DFT results

Crystal; Space group; System; Theory; Remark; Result
Zr3PtGa5; P-62m; -; HSE06; -; D(E) averaged from about 0.2 eV below to about 0.2 eV above EF 0.451 states/eV per atom
Ba2NiAuAs2; P-6m2; -; HSE06; doubtful: it includes the strain energy of another functional's geometry; formation energy from the elements -0.9 eV per atom
Sr4Au2N; I4/mmm; -; r2SCAN; -; D(E) averaged from about 0.2 eV below to about 0.2 eV above EF 0.450 states/eV per atom
In2GaPAs2; I-4m2; -; TASK; -; directional harmonic mean hole mass ⟨1/mh*⟩⁻¹ 0.150 m0
ScPt2Ga; P63/mmc; -; r2SCAN; -; D(E) averaged from about 0.2 eV below to about 0.2 eV above EF 0.555 states/eV per atom
TiSiC2; P63mc; -; PBEsol+DMFT; -; "max. long-lived d moment (PM state) 0.018 μB; largest unscreened (instantaneous) d-shell local moment 1.458 μB"
Ir5Tl; Cmmm; in the unit cell of Pt5Tl; HSE06; -; D(E) averaged from about 0.2 eV below to about 0.2 eV above EF 0.759 states/eV per atom
In3GaSe3S; R3m; at 1 GPa; HSE06+D3(BJ); -; calculated direct gap Eg,dir 1.266 eV